{"formula": "monoclinic HfO2", "case": "Ca–F complex (Ca_{Hf}–F_{i}), charge -3, atom: O with 3 Hf at 1.98 to 2.87 Å, 1 Ca at 2.32 Å, 1 F at 2.37 Å and 1 O at 2.41 Å, 2.3 Å from the defect", "xc": "DFT-r2SCAN", "O Bader charge q (ground state) [e]": -1.27, "defect-induced change in the Bader charge on oxygen [e]": 0.02}